DFT results

*Mo(CH3)Cl4 + *H → *MoCl4 + *CH4 on Mo(110) by harmonic transition-state theory on rev-vdW-DF2 (remark: this method missed its lab check on barriers; the path may rise further; only an estimate, as no saddle converged; a reactant or product has no intact minimum; further bonds break past the saddle) => log10 of the backward rate constant in s⁻¹ (300 °C, per site at unit coverages) 3.5